Simulation summary

formula & symmetry & case & method & result \\
\hline
ScZr$_{6}$N$_{8}$ & Fm-3m, cubic & - & r2SCAN+rVV10 & work of adhesion W$_{ad}$ on MgO(001) (r2SCAN+rVV10) 1.13 J m⁻² \\
TaCo2Be & P4/mmm & partner: MgO(001), face: (0 0 1) & r2SCAN+rVV10 & work of adhesion W$_{ad}$ on MgO(001) (r2SCAN+rVV10) 1.44 J m⁻² \\
Ti$_{5}$SnN$_{2}$ & Cmmm, orthorhombic & partner: MgO(001) & r2SCAN+rVV10 & work of adhesion W$_{ad}$ on MgO(001) (r2SCAN+rVV10) 2.29 J m⁻²; wetting ratio with the (001) surface of MgO calculated using r2SCAN with rVV10 nonlocal correlation 0.67 \\
Ti6SnN3 & Cmc21 & - & r2SCAN+rVV10 & work of adhesion W$_{ad}$ on MgO(001) (r2SCAN+rVV10) 1.17 J m⁻² \\
Ti$_{3}$SnN & Pm-3m, cubic & partner: MgO(001) & r2SCAN+rVV10 & work of adhesion W$_{ad}$ on MgO(001) (r2SCAN+rVV10) 2.49 J m⁻²; wetting ratio with the (001) surface of MgO calculated using r2SCAN with rVV10 nonlocal correlation 0.74 \\